Calculated properties

[HSE06@PBE] GeSi3C4 [R3m, rhombohedral]: calculated electronic band gap = 2.13 eV
[DFT (PBEsol)] hexagonal Gd2O3 [P-3m1], (0001) surface, 11.7 Å film: IP = 5.85 eV
[DFT (PBE)] fluorite-type PtSn2 [Fm-3m, cubic], (111) facet, slab thickness = 7.6 Å: electronic density of states near the Fermi level (within about 0.2 eV) = 0.526 states/eV per atom
[DFT (PBE)] dimolybdenum carbide [Pbcn, orthorhombic], (010) facet, slab thickness = 9.1 Å: mean nearest-neighbor separation = 2.080 Å, separation of the film's two opposite outermost atomic planes = 7.655 Å, shortest nearest-neighbor distance = 2.031 Å
[DFT (PBE)] K4ZnP2 [R-3m], (11-20) surface, 11.3 Å film: IP = 2.71 eV
[DFT (PBEsol)] Ba2SrTi3O9 [P-3m1, trigonal] (remark: doubtful: it includes the strain energy of another functional's geometry): formation energy referenced to the Pm-3m phases of BaTiO3 and SrTiO3 = 3.203 meV per atom
[DFT-LDA] Ge9Si [Cm, monoclinic], neutral point defect V_Ge (site 2 of 9), 30-atom simulation cell: calculated HOMO-LUMO gap = 0.000 eV
[WC] Mn2Fe3 [C2/m, monoclinic]: electronic density of states near the Fermi level (within about 0.2 eV) = 1.621 states/eV per atom
[optB88-vdW] RuVO4 [Cmmm], (100) surface, 13.0 Å film (remark: doubtful: it includes the strain energy of another functional's geometry): surface formation energy = 1.30 J/m^2
[MS2] TiNbCN [I-4m2, tetragonal], point defect B_N (next to 4 Nb and 2 Ti), B doping level: 25%: electronic density of states near the Fermi level (within about 0.4 eV) = 0.315 states/eV per atom
[MEAM (force field)] L10 NiPt, (101) facet, slab thickness = 8.7 Å: surface formation energy = 1.66 J/m^2
[DFT (PBE)] CoNiAl2 [P4/mmm, tetragonal], (110) facet, slab thickness = 6.1 Å: mean nearest-neighbor separation = 2.451 Å, separation of the film's two opposite outermost atomic planes = 4.274 Å, shortest nearest-neighbor distance = 2.404 Å